{"formula": "Cu3Mo13", "sg": "Amm2, #38", "case": "on the lattice of Ti3Mo13", "xc": "HSE", "calculated energy band gap [eV]": 0.00}
{"formula": "hexagonal GeSb4Te7", "sg": "P-3m1", "xc": "HSE", "calculated energy band gap [eV]": 0.55, "observed": "GeSb4Te7 (amorphous): optical gap 0.5 eV (film, optical transmission)"}
{"formula": "C14H14Cl2N2OZn", "sg": "P-1, #2", "case": "at 3 GPa", "xc": "HSE06+D3(BJ)", "calculated energy band gap [eV]": 2.61}
{"formula": "Ti2AuAg", "sg": "Pmma, #51", "case": "on the lattice of Zr2AuAg", "xc": "GGA-PBEsol", "calculated energy band gap [eV]": 0.00}
{"formula": "Pb3Hg2S4Se", "sg": "I-4m2, #119", "case": "on the lattice of Cd3Hg2S4Se", "xc": "HSE", "calculated energy band gap [eV]": 0.98}
{"formula": "Nb4Re", "sg": "I4/m, #87", "xc": "PBEsol+DMFT", "calculated energy band gap [eV]": 0.00}
{"formula": "H2TeNF5", "sg": "P2_1, #4", "case": "at 1.5 GPa", "xc": "QSGW", "calculated energy band gap [eV]": 7.43}
{"formula": "SbS2", "sg": "C2/m, #12", "case": "started as C2", "xc": "HSE06+D3(BJ)", "calculated energy band gap [eV]": 1.70}
{"formula": "RuO4", "sg": "C2/c", "case": "+2% biaxial strain in the (001) plane", "xc": "r2SCAN+rVV10", "calculated energy band gap [eV]": 2.59}
{"formula": "YSn2", "sg": "Cmcm", "case": "+2.4% biaxial strain in the (001) plane, other dimensions held", "xc": "MVS", "calculated energy band gap [eV]": 0.00}
{"formula": "Ir6LiAl5", "sg": "Cmmm, #65", "xc": "MS-PBEl", "calculated energy band gap [eV]": 0.00}
{"formula": "Sr3MoO6", "sg": "P2_1/c, #14", "case": "+1% biaxial strain in the (100) plane", "xc": "HSE", "calculated energy band gap [eV]": 3.66}
{"formula": "V5RuGe2", "sg": "P-4m2", "case": "-0.8% uniaxial strain along [100]", "xc": "HSE", "calculated energy band gap [eV]": 0.00}
{"formula": "Zr2GaB", "sg": "R-3m, #166", "case": "-1% biaxial strain in the (11-20) plane", "xc": "MS0", "calculated energy band gap [eV]": 0.00}
{"formula": "SrAg2Te2", "sg": "I4/mmm, #139", "xc": "evGW0@r2SCAN", "calculated energy band gap [eV]": 1.30}
{"formula": "TiSe3", "sg": "Cmcm", "xc": "HSE06+D3(BJ)", "remark": "doubtful", "calculated energy band gap [eV]": 0.39}
{"formula": "AgCdGaTe2Se", "sg": "Cc, #9", "case": "+1.5% biaxial strain in the (100) plane", "xc": "PBEsol0", "calculated energy band gap [eV]": 1.49}
{"formula": "InAlB2As4", "sg": "I-42m, #121", "xc": "HSE", "calculated energy band gap [eV]": 1.02}
{"formula": "WInO4", "sg": "P-3m1, #164", "case": "-3% biaxial strain in the (10-10) plane, other dimensions held", "xc": "HSE", "calculated energy band gap [eV]": 4.61}
{"formula": "YIrAgAl5", "sg": "C2/m, #12", "case": "+1% uniaxial strain along [010]", "xc": "HSE", "calculated energy band gap [eV]": 0.00}
{"formula": "CdSnSSe", "sg": "P6_3mc, #186", "xc": "DD-RSH-CAM", "calculated energy band gap [eV]": 1.06}
{"formula": "In3Ga4BAs8", "sg": "P3m1, #156", "xc": "GGA-PBEsol", "calculated energy band gap [eV]": 0.00}
{"formula": "NbMnFe", "sg": "Imma, #74", "case": "-1% uniaxial strain along [100]", "xc": "SOGGA", "calculated energy band gap [eV]": 0.00}
{"formula": "TaNbSe", "sg": "Imma, #74", "xc": "r2SCAN+D3(BJ)", "calculated energy band gap [eV]": 0.00}